{"formula": "intermediate of the gas-phase ligand exchange NbH3Cp2 + Al(CH3)3 → NbH3(CH3)Cp + Al(CH3)2Cp", "case": "singlet, with both the old and the new bonds", "xc": "r2SCAN-D4//ωB97X-D3(BJ)", "remark": "not checked against measurements", "298 K enthalpy referenced to the isolated reactants [kJ/mol]": 101.4}
{"formula": "product complex of the vapor-phase ligand redistribution W(CH3)F5 + Al(CH3)3 → W(CH3)2F4 + Al(CH3)2F", "case": "singlet", "xc": "r2SCAN-D4//ωB97X-D3(BJ)", "remark": "not checked against measurements", "298 K enthalpy referenced to the isolated reactants [kJ/mol]": -193.4}
{"formula": "an intermediate of the gas-phase protolysis W(OH)3Br2 + H2O → W(OH)4Br + HBr", "case": "doublet, whose only reacting bonds are the old H-O and the new W-O", "xc": "ωB97M-V//ωB97X-D3(BJ)", "remark": "not checked against measurements; strong spin-orbit coupling is left out", "298 K enthalpy referenced to the isolated reactants [kJ/mol]": -15.2}
{"formula": "reactant complex of the gas-phase ligand exchange TaH3Cp2 + Al(CH3)3 → TaH3(CH3)Cp + Al(CH3)2Cp", "case": "singlet", "xc": "PW6B95-D3(BJ)//ωB97X-D3(BJ)", "remark": "not checked against measurements", "298 K enthalpy referenced to the isolated reactants [kJ/mol]": -77.3}